{"compound": "InNbO4", "space_group": "Cmcm", "method": "DFT-PBEsol", "CBM effective mass [mₑ]": 0.78}
{"compound": "orthorhombic Cu2MoNi3Pd2", "space_group": "Pmm2", "system": "m/n superlattice, m = 1, n = 1", "method": "DFT-r2SCAN", "theoretical bandgap [eV]": 0.00}
{"compound": "monoclinic AlSiTa", "space_group": "P21/m", "system": "m/n superlattice, m = 4, n = 4", "method": "DFT-PBEsol", "theoretical bandgap [eV]": 0.00}
{"compound": "HfTiGe2O8", "space_group": "I-4", "system": "1 + 1 superlattice", "method": "DFT-r2SCAN", "absorption edge at α = 10 μm⁻¹ [eV]": 3.175, "spectral reflectance at 589 nm [%]": 16.44, "refractive index at 589 nm": 2.364, "optical extinction coefficient at a wavelength of 589 nm": 0.000, "refractive index at 193 nm": 2.254, "optical extinction coefficient at a wavelength of 193 nm": 1.177}